Within HSE, Na3SF (space group Im-3) is found to have a theoretical lowest direct bandgap of 3.72 eV.